Crystal, Case, Functional, Remark, "Core-level Mo 3d5/2 binding energy (from the Fermi level, calibrated to one measured line) [eV]", Core-level Mo 3d5/2 binding-energy shift (relative to the substrate's own line) [eV]
"Mo(110), with half a layer of O in threefold hollows (2×1)", "surface Mo atom (bonded to 2 O and 10 Mo, and to I of the adsorbate; 1.2 Å below the adsorbate-free surface's top heavy atom; one of 2 alike) beside intact adsorbed HfI4, coverage 0.89 per nm²", RPBE ΔSCF on r2SCAN+rVV10 geometries, "its lab check passed, but had no case like this", 228.14, 0.24